Computed values

Calculations on an isolated neutral Si–Hf atom pair (lowest electronic state found, head-on collision, by centre-of-mass energy) with scalar-relativistic ωB97M-V (remark: not checked against measurements) yield an internuclear separation at closest approach for E = 300 eV of 0.790 angstrom, an internuclear separation at closest approach for E = 1000 eV of 0.558 angstrom and an internuclear separation at closest approach for E = 3000 eV of 0.3894 angstrom.
With r2SCAN ΔSCF, we obtain for amorphous In-Ga-Zn oxide (In:Ga:Zn = 1:3:6) (defect-free) (remark: such values missed their lab check; a learned potential made the glass) a change in the mean binding-energy difference O 1s less In 3d (relative to crystalline In2O3, highest of 4 quenched samples) of 0.39 eV, a 1σ scatter of the shift in mean BE(O 1s) − mean BE(In 3d) over 4 quenched structures of 0.13 eV, a change in the mean binding-energy difference O 1s less Zn 2p (relative to crystalline ZnO, mean over 4 quenched samples) of -0.24 eV, a change in the mean binding-energy difference O 1s less Zn 2p (relative to crystalline ZnO, lowest of 4 quenched samples) of -0.25 eV, a change in the mean binding-energy difference O 1s less Zn 2p (relative to crystalline ZnO, highest of 4 quenched samples) of -0.22 eV and a 1σ scatter of the shift in mean BE(O 1s) − mean BE(Zn 2p) over 4 quenched structures of 0.01 eV.
With hybrid DFT (HSE06), we obtain for a Li-for-In substitution in cubic In2O3 (in its lowest form at each charge) (remark: not checked against measurements) a formation energy relative to the unstrained crystal at -1.5% hydrostatic volume strain, charge -2, Fermi energy at the valence band edge of 7 meV, a formation energy relative to the unstrained crystal at +1.5% hydrostatic volume strain, charge -2, Fermi energy at the valence band edge of -22 meV, a change in defect formation energy at -2% biaxial strain in the (001) plane, most favorable orientation, charge state -2, Fermi level at the VBM of -94 meV, a change in defect formation energy at +2% biaxial strain in the (001) plane, most favorable orientation, charge state -2, Fermi level at the VBM of -125 meV, a formation enthalpy change of the defect in charge state -2 with uniaxial loading along [110] to -1% strain, preferred orientation, Fermi energy at the valence-band edge of -17 meV and a formation enthalpy change of the defect in charge state -2 with uniaxial loading along [110] to +1% strain, preferred orientation, Fermi energy at the valence-band edge of -17 meV.
Calculations on Si(110) terminated with 1 ML H (one per top Si atom) and carrying an extra 9.6 H/nm² (1.25 nm² cell) with r2SCAN+rVV10 (remark: a rebuilt layer, which a real surface needn't reach) yield a mean Bader charge of lifted surface Si bonded to 1 H from the added atoms, before modification of 0.67 e, an avg. d(Si–Si) of intact backbonds before modification (lifted surface Si bound to 1 added H) of 2.344 angstrom and a mean interatomic distance r(Si–Si) in the intact back bonds once the surface is modified, for a lifted surface Si with 1 added H attached of 2.341 angstrom.
Calculations on the reaction Si-H + H2S → Si-SH + H2 of one molecule with one Si-H bond in hydrogenated amorphous silicon nitride (SiN:H) with 20% H (modelled as Si44N62H26) (at one 1.48 Å bond picked as typical, with the attacked Si bonded to 2 H and 2 N, and the leaving H to 1 Si, in the product) with r2SCAN+rVV10 (remark: the glass is a bond-switching model) yield a QTAIM charge of the attacked Si center of 2.87 e and an atoms-in-molecules (AIM) net charge of the molecule's sulfur of -0.93 e.
With r2SCAN+rVV10, we obtain for an unsupported 6-cation-layer (100) slab cleaved from ferroelectric o-Hf0.5Zr0.5O2 (Pca21) (polar axis c, Hf and Zr in alternate planes, 2×1 cell, bare) (remark: not checked against measurements) an average cation Bader charge in cation layer 1 (counted from the positive polar surface) of 2.59 e, an average cation Bader charge in cation layer 2 (counted from the positive polar surface) of 2.66 e, an average cation Bader charge in cation layer 3 (counted from the positive polar surface) of 2.67 e, an average cation Bader charge in cation layer 4 (counted from the positive polar surface) of 2.67 e, an average cation Bader charge in cation layer 5 (counted from the positive polar surface) of 2.66 e and an average cation Bader charge in cation layer 6 (counted from the positive polar surface) of 2.58 e.
Calculations on free-standing 2H-MoTe2 monolayer with Ag at the Te site with r2SCAN+rVV10 (remark: a lower bound, as the guest's own compounds aren't counted; not checked against measurements) yield an energy of formation when neutral, molybdenum-rich, taking silver from its fcc crystal of 2.39 eV and an energy of formation when neutral, tellurium-rich, taking silver from its fcc crystal of 2.72 eV.
Calculations on the reaction Ru(EtCp)2* + O* → Ru(EtCp)* + cyclo[C(CH2CH3)(O)CHCHCHCH]* on Ru(0001) with harmonic transition-state theory on r2SCAN+rVV10//rev-vdW-DF2 (remark: the same calculation in rev-vdW-DF2 missed its lab check on barriers; the path may rise further; only an estimate, as no saddle converged) yield a lg(kf/s⁻¹) at 200 °C, site-normalised, unit coverages of 0.9, a lg(kf/s⁻¹) at 300 °C, site-normalised, unit coverages of 2.9, a lg(kf/s⁻¹) at 400 °C, site-normalised, unit coverages of 4.3 and a log10(k_rev/s⁻¹) at 300 °C, per site at unit coverages of -4.0.
With harmonic transition-state theory on RPBE//rev-vdW-DF2, we obtain for the reaction ZrCpCl* → ZrCl* + (Cp)* on Si-terminated ZrSi2(021) (axes c < a < b) (remark: DFT didn't follow the whole path) a 200 °C forward rate constant, log10(k/s⁻¹) of -3.5, a 300 °C forward rate constant, log10(k/s⁻¹) of -0.4, a 400 °C forward rate constant, log10(k/s⁻¹) of 1.7 and a log10(k_rev/s⁻¹) at 300 °C, per site at unit coverages of 7.8.
With DD-r2SCAN, we obtain for a Rh-for-Zn substitution in B4 ZnO (net spin 1 μB at charge +2 and 2 μB at charge +1) (remark: such values missed their lab check) a structural relaxation energy of the q = +2 state from the atomic positions of the q = +1 state of 0.95 eV, a S (q = +2, from the q = +1 geometry) of 25, a ħΩ (charge +2, +2/+1 configuration coordinate) of 34 meV, a structural relaxation energy of the q = +1 state from the atomic positions of the q = +2 state of 1.10 eV, a S (q = +1, from the q = +2 geometry) of 29 and a ħΩ (charge +1, +2/+1 configuration coordinate) of 34 meV.
With r2SCAN+rVV10, we obtain for In-substituted wurtzite AlN (33.3% cation-site substitution) ((0001) film at +2% biaxial strain, one quasi-random Al32In16N48 cell, lowest unconstrained path found for polarization reversal in 48 formula units) (remark: not checked against measurements) a ferroelectric switching barrier of 87.0 meV per formula unit.
Calculations on the band of the antisymmetric deformation of CH3 bonded to Si (6 modes per cell) at the reacting site after the step O-H* + SiMe3(NMe2) → O-SiMe3* + HNMe2 on hydroxylated monoclinic HfO2(001) (bridging OH density 7.6 nm⁻²) (1.1 nm² cell) with rev-vdW-DF2 (remark: such values missed their lab check in r2SCAN+rVV10; the product may have lower forms) yield an intensity-weighted centroid of the harmonic frequencies of 1415 cm-1.
With PBE0-D3(BJ)//ωB97X-D3(BJ), we obtain for the vapor-phase ligand metathesis of PtCl2(CO)2 with Si2H6 giving PtHCl(CO)2 and SiH3SiH2Cl (remark: not checked against measurements) a ΔrH(298 K) of -60.5 kJ/mol.
Calculations on CH3CH(CH2)NC(CH3)NC(CH2)CH2* → CH3C(N)NC(CH2)CH2* + CH3CHCH2* on Cu(111) with harmonic transition-state theory on optB88-vdW//rev-vdW-DF2 (remark: the same calculation in rev-vdW-DF2 missed its lab check on barriers) yield a 200 °C forward rate constant, log10(k/s⁻¹) of 0.6, a 300 °C forward rate constant, log10(k/s⁻¹) of 2.9, a 400 °C forward rate constant, log10(k/s⁻¹) of 4.6 and a log10(k_rev/s⁻¹) at 300 °C, per site at unit coverages of 4.8.
With PBE0-D3(BJ)//ωB97X-D3(BJ), we obtain for the gas-phase dissociation Mo(CO)2(NO) → Mo(CO)2 + NO (remark: not checked against measurements; a ground state's spin is unsure) a 0 K bond dissociation energy of 2.83 eV.
With PBEsol on HSE06 geometries, we obtain for interstitial H (charge -1; 8.8 Å into the Si from the interface; nearest its centre are H at 0.0 Å, Si at 1.7 Å and Si at 2.4 Å) in a stack of SiO2 on Si(001) under 1.5% biaxial tension (remark: atoms' shifts narrowly missed their lab check; one small model of the interface) a mean initial-state Si 2p core-level shift (CLS) in binding energy due to the defect for 2 atoms at 3.0 Å from its centre of -0.27 eV, an initial-state Si 2p binding energy shift due to the defect, for a single atom 4.2 Å from the defect centre of -0.48 eV, a mean initial-state Si 2p core-level shift (CLS) in binding energy due to the defect for 2 atoms at 4.3 Å from its centre of -0.27 eV and a mean initial-state Si 2p core-level shift (CLS) in binding energy due to the defect for 3 atoms at 4.4 Å from its centre of -0.25 eV.
With DFT (r2SCAN), we obtain for Al on Y's site next to a vacancy of Y in cubic Y2O3 (Ia-3) (charge -3, C1 symmetry, local vibrational mode: the highest of 2 found about its light atoms, mainly a stretch of O-Al) a fraction of the mode's kinetic energy on one O atom 1.77 Å from the defect Al atom of 0.67, a proportion of the vibrational mode's kinetic energy localised on the aluminum of the defect of 0.24 and an angle between ⟨111⟩ and the displacement of the defect Al atom of 21 °.
Calculations on the reaction B2H6 → B2H5* + H* (in which further bonds part too, opening one of the surface's Si-O bonds) on dried amorphous SiO2, with strained, exposed Si and 1.4 free OH per nm² (1.45 nm² cell) with ωB97M-V//r2SCAN+rVV10 (remark: r2SCAN+rVV10 missed its lab check on barriers; one patch of a glass that a learned potential made; the slab has a lower form) yield a reaction barrier from the adsorbed state of 0.71 eV and a transition-state energy referenced to the reactants at infinite separation of 0.30 eV.
With rev-vdW-DF2, we obtain for substitutional Cl at the Nb site 3.3 Å below the Si-terminated NbSi2(10-12) surface (Cl relaxes off the site) (remark: a host atom moved far off its site; metastable, as a structure with a displaced host atom lies lower) a z(Cl) − z(top atoms of clean surface) of -2.54 angstrom, an off-centre displacement of the chlorine atom of 1.17 angstrom, a d_min(Cl–Si) of 2.40 angstrom, a d_min(Cl–Nb) of 2.56 angstrom, a QTAIM charge of Cl of -0.74 e and a largest shift in a host atom's position of 1.39 angstrom.
Calculations on the gas-phase electron–SeOBr2 collision process yielding the SeBr2⁺ fragment ion, a neutral O atom and 2 free electrons with B2GP-PLYP-D3(BJ)//ωB97X-D3(BJ) (remark: not checked against measurements) yield a thermochemical threshold at 0 K of 12.42 eV.
With ωB97M-V//ωB97X-D3(BJ), we obtain for the gas-phase dissociation PdMe⁻ → Pd + CH3⁻ (remark: not checked against measurements) an E_diss at 0 K of 2.52 eV.
Calculations on a Ga atom (bonded to 4 O; 3.56 Å from the defect) at interstitial H (charge -1; as a hydroxyl; nearest metals Ga at 2.4 Å, In at 2.6 Å, Ga at 2.9 Å, Ga at 3.0 Å and Ga at 3.1 Å) in amorphous In-Ga oxide (In:Ga = 1:1) with HSE06 on r2SCAN geometries (remark: such values missed their lab check; a learned potential made the glass; metals trap two of the electrons, and in HSE06 such forms are almost never as stable as charge +1; includes a lasting rearrangement of the glass) yield a ⁷¹Ga quadrupolar coupling constant C_Q of 16.7 MHz.
With ωB97M-V//ωB97X-D3(BJ), we obtain for gaseous VF3 (name: vanadium trifluoride) (remark: not checked against measurements) a vertical ionization energy of 10.66 eV, an adiabatic ionization energy of 10.21 eV, an EA_vert of 1.27 eV, an electron affinity E(optimized neutral) − E(optimized anion) of 1.79 eV and a vertical photodetachment energy of the anion of 2.35 eV.
Calculations on the reaction MoOBr4* → MoOBr3* + Br* on Si-terminated hexagonal MoSi2(10-11) with optB88-vdW//rev-vdW-DF2 (remark: this method puts whole depositions too far uphill; the surface itself rearranges) yield a surface reaction energy ΔE, each adsorbate in its own cell of -1.07 eV.